Computed values

| crystal | symmetry | theory | bulk modulus (K) [GPa] |
|---|---|---|---|
| Cd2Ta2O7 | Fd-3m | r²SCAN | 175 |
| Y₄InSi | No. 11 | r²SCAN | 52.8 |
| Cu₂P₇ | No. 12 | r²SCAN | 77.4 |
| MoTeO₆ | No. 148 | r²SCAN | 68.4 |
| Ba₆SrCa₅ | No. 65 | r²SCAN | 11.5 |
| Bi₃ScSe₆ | No. 11 | r²SCAN+rVV10 | 39.2 |
| CrW₃O₁₂ | No. 1 | r²SCAN | 36.6 |
| C14 Laves phase SmRu₂ | - | r²SCAN | 156 |